GGA-PBEsol predicts that CaMgGa2 [Fm-3m, no. 225] has a volume per atom of 21 Å3/atom.
r2SCAN+rVV10+SOC predicts that a hafnium substitutional on niobium (Hf_Nb) in Nb4Mo5 [I4/mmm, no. 139] (1 out of 12) (remark: doubtful: it includes the strain energy of another functional's geometry) has a ΔE_sub of 0.3 eV.
BEEF-vdW predicts that CaLaZn [I4mm] has a calculated band-gap energy of 0.0 eV.
HSE gives the neutral aluminum vacancy (V_Al) (12-fold site) in ZrFe4Al8 [C2/m, no. 12] (periodic cell with 26 atoms) a N(E) within ~0.4 eV of EF of 0.342 states/eV per atom, a spin polarization around the Fermi energy of -19.36 %, a net spin magnetization integrated over the cell of 18.22 Bohr magnetons and a largest local magnetic moment (spin contribution) of 2.630 Bohr magnetons.